Computed values

HgSe$_{4}$ (space group P3$_{1}$21, #152), temperature: 600, bands: hse06, carriers: electrons, doping: 19 / r2SCAN's bands fitted to HSE06's (with spin-orbit coupling) / band gap used in the calculation (HSE06 with spin-orbit coupling): 1.84 eV
WMoO$_{6}$ (space group R3, #146), temperature: 900, bands: hse06, carriers: electrons, doping: 19 / r2SCAN's bands fitted to HSE06's (with spin-orbit coupling) / band gap used in the calculation (HSE06 with spin-orbit coupling): 3.25 eV
Ba4BiNSe (space group I4mm), temperature: 600, bands: hse06, carriers: holes, doping: 19 / r2SCAN's bands fitted to HSE06's (with spin-orbit coupling) / band gap used in the calculation (HSE06 with spin-orbit coupling): 0.78 eV
BaCu$_{2}$SiTe$_{4}$ (space group P3$_{1}$21, #152), temperature: 600, bands: hse06, carriers: electrons, doping: 19 / r2SCAN's bands fitted to HSE06's (with spin-orbit coupling) / band gap used in the calculation (HSE06 with spin-orbit coupling): 1.33 eV